Simulation summary

When the band of the bend of SiH bonded to Cl and two Si (mixed with the wag of SiH2 bonded to two Si; the lower in wavenumber of 2 such; one mode per cell) at the reacting site before the step Cl* + H* → HCl(g) (with one atom from each of two neighbouring top atoms that aren't dimerised (SiH-Cl and SiH-H); each site atom also has an outer H) on Si(001)-(2×1) slab with the remaining surface sites passivated by hydrogen (A_cell = 2.4 nm²) is calculated with DFT-PBEsol (remark: not checked against measurements; rough, from few k-points), the in-plane IR intensity per cell (x + y) is 47 km/mol.
We ran r2SCAN+rVV10 on the band of the umbrella of CH3 bonded to Si (one mode per cell) at the reacting site after the step O-H* + SiMe2(NMe2)2 → O-SiMe(NMe2)2* + CH4 on amorphous SiO₂ slab bearing 4.1 OH per square nanometer of surface (A_cell = 1.5 nm²) (remark: not checked against measurements; one small patch, and a learned potential made the glass; the product may have lower forms) and found that its per-cell infrared absorption intensity for light polarized normal to the surface is 14 km/mol.